ordered Sc₀.₅Al₀.₂₅Ga₀.₂₅N in Cm
functional: PBE
longitudinal wave velocity of the polycrystalline aggregate: 8.654 km/s
transverse elastic wave velocity in the polycrystal: 5.043 km/s
Debye temperature Θ_D from the average sound velocity: 762.2 K